r2SCAN+rVV10 gives the reaction N-H* + SiH(NMe2)3 → N-SiH(NMe2)2* + HNMe2 (first ligand exchange) on α-cristobalite SiO2(101) with a surface NH2 density of 4.9 nm⁻² (simulation cell of area 1.63 nm²) (remark: the surface is metastable, as it has a lower form) a position of the slab's highest filled level on the vacuum scale prior to the reaction step of -5.93 eV, a vacuum-referenced LUMO level of the slab prior to the reaction of -0.50 eV and a change in the supercell dipole moment along the outward surface normal from the pre-reaction surface to the TS of 0.26 e Å.